Calculated properties

MgNbPt2 (P4/mmm), neutral H interstitial, 32-atom cell, from the pure elements
functional: r²SCAN+SOC
remark: doubtful: it includes the strain energy of another functional's geometry
defect formation energy: 0.31 eV

In4Al4As3Sb5 (Cm), neutral Al vacancy (next to 2 As and 2 Sb), 32-atom cell, from the pure elements
functional: r²SCAN
defect formation energy: 3.15 eV

ScGa2AlN4 (Cmmm), neutral point defect Vac_Al, 32-atom cell, from the pure elements
functional: r²SCAN+D3(BJ)-ATM
defect formation energy: 9.04 eV

BeZn6S4Te3 (Cm), neutral point defect Vac_Te (next to 2 Be and 2 Zn), 28-atom cell, from the pure elements
functional: r²SCAN+D3(BJ)
defect formation energy: 3.53 eV

double perovskite Ca2OsInO6, neutral point defect Vac_Ca, 40-atom cell, from the pure elements
functional: SevenNet-l3i5+D3(BJ) (machine-learned potential)
remark: not the ground state
defect formation energy: 5.96 eV

Bi2Sb2Se3Te3, neutral point defect Sb_Te (3-fold site) in a sheet, 20-atom cell, from the pure elements
functional: r²SCAN
remark: doubtful: the cells may differ in a second way, such as a distortion that only some of them made, so their differences needn't come from the stated change
defect formation energy: 1.05 eV

YCuF6 (R-3), neutral point defect Y_Cu, 32-atom cell, from the pure elements
functional: r²SCAN+D3(BJ)
defect formation energy: -10.08 eV

MnHfAs2O8 (I-4m2), neutral point defect Vac_As (site 1 of 2), 36-atom cell, from the pure elements
functional: r²SCAN+rVV10
remark: not the ground state
defect formation energy: 6.36 eV

Ga5AlN3P3 (Cm), neutral point defect Vac_Ga (next to 1 N), 36-atom cell, from the pure elements
functional: BEEF-vdW
remark: doubtful: it includes the strain energy of another functional's geometry
defect formation energy: 2.90 eV

Zr5S8 (C2/m), neutral Zr vacancy (site 3 of 3), 26-atom cell, Zr-rich
functional: OFR2
remark: doubtful: it includes the strain energy of another functional's geometry
defect formation energy: 3.38 eV

In4Ga2PAs5 (C2), neutral In vacancy (next to 4 As), 36-atom cell, from the pure elements
functional: r²SCAN
defect formation energy: 3.62 eV

TaRh2Al (I4/mmm), neutral Al-on-Rh antisite, 32-atom cell, from the pure elements
functional: HSE06
remark: doubtful: it includes the strain energy of another functional's geometry
defect formation energy: 2.46 eV

Zr2RuPt3Si4 (P-4m2), neutral point defect Vac_Pt (5-fold site), 30-atom cell, from the pure elements
functional: PBEsol
defect formation energy: 3.17 eV

SrCaNI (R3m), neutral point defect Ca_i, 28-atom cell, from the pure elements
functional: r²SCAN+rVV10
defect formation energy: 4.38 eV

Cu2RhSe4 (P2/m), neutral point defect N_i, 28-atom cell, from the pure elements
functional: PET-OMat-S (machine-learned potential)
defect formation energy: 2.41 eV

Sc2C (R-3m), neutral Sc vacancy, 36-atom cell, Sc-rich
functional: PBEsol
defect formation energy: 4.17 eV

CrNiN2 (I-42d), neutral point defect Vac_N, 32-atom cell, from the pure elements
functional: PBEsol
remark: doubtful
defect formation energy: 1.85 eV

Nb6Mo5Ge (C2/m), neutral point defect Ge_Mo (site 2 of 3), 24-atom cell, from the pure elements
functional: r²SCAN+SOC
remark: doubtful: it includes the strain energy of another functional's geometry
defect formation energy: -0.14 eV

Mg2CdZn3S6 (Cm), neutral point defect Vac_S (next to 3 Mg and 1 Zn), 48-atom cell, from the pure elements
functional: r²SCAN+D4
remark: doubtful: it includes the strain energy of another functional's geometry
defect formation energy: 4.69 eV

Ga2NAs (Pm), neutral point defect Vac_Ga (site 3 of 6), 24-atom cell, from the pure elements
functional: r²SCAN+D3(BJ)
defect formation energy: 2.04 eV

Ga6AlSb7 (R3), neutral point defect Al_Ga (site 2 of 2), 28-atom cell, from the pure elements
functional: HSE06
remark: doubtful: it includes the strain energy of another functional's geometry
defect formation energy: -0.06 eV

GeSi8C3 (Pmm2), neutral point defect Vac_C (next to 2 C), 48-atom cell, from the pure elements
functional: TM
remark: doubtful: it includes the strain energy of another functional's geometry
defect formation energy: 1.14 eV

Lu5Ge3C (P63/mcm), neutral C vacancy, 36-atom cell, from the pure elements
functional: r²SCAN
defect formation energy: -0.43 eV

LaInF6 (Fm-3m), neutral H interstitial, 32-atom cell, from the pure elements
functional: PBEsol
defect formation energy: 2.28 eV

Ga5AlP2As4 (Pmm2), neutral point defect Vac_P (site 1 of 2), 24-atom cell, from the pure elements
functional: r²SCAN
defect formation energy: 3.34 eV

Sn3Ge3STe5 (P1), neutral point defect Vac_Sn (next to 6 Te), 24-atom cell, from the pure elements
functional: r²SCAN
remark: doubtful: it includes the strain energy of another functional's geometry
defect formation energy: 0.13 eV

Ba2CdSe2F2 (P-4m2), neutral point defect Ba_i, 28-atom cell, from the pure elements
functional: PBEsol+D3(BJ)
remark: doubtful: it includes the strain energy of another functional's geometry
defect formation energy: -0.72 eV

Cd3HgSe3Te (P3m1), neutral Cd interstitial, 32-atom cell, from the pure elements
functional: PBEsol
defect formation energy: 0.68 eV

WRu2Ni (P4/mmm), neutral point defect N_i, 32-atom cell, from the pure elements
functional: HSE06
remark: doubtful: it includes the strain energy of another functional's geometry
defect formation energy: 1.01 eV

B2AsP (P-4m2), neutral point defect Vac_As, 32-atom cell, from the pure elements
functional: LDA
remark: doubtful: it includes the strain energy of another functional's geometry
defect formation energy: 5.51 eV

BaYB12 (Fm-3m), neutral point defect Y_i, 56-atom cell, from the pure elements
functional: PBEsol
defect formation energy: 3.58 eV

Sc2PbZrO6 (R3), neutral point defect Vac_Zr, 70-atom cell, from the pure elements
functional: SevenNet-l3i5 (machine-learned potential)
remark: doubtful
defect formation energy: 10.36 eV